Calculated properties

ZnCo3Fe8O16 [#160]
functional: r2SCAN+U
formation energy: -1.6 eV per atom